{"compound": "SrNiGe2", "space_group": "R-3m, no. 166", "system": "neutral vacant strontium site (VSr), pure-element reservoirs, 32-atom supercell", "method": "MS-B86bl", "remark": "doubtful: it includes the strain energy of another functional's geometry", "formation energy [eV]": 2.7}
{"compound": "CaNi2Ga2", "space_group": "I4/mmm, no. 139", "system": "neutral vacant gallium site (VGa), pure-element reservoirs, 25-atom supercell", "method": "DFT (r2SCAN)", "formation energy [eV]": 2.0}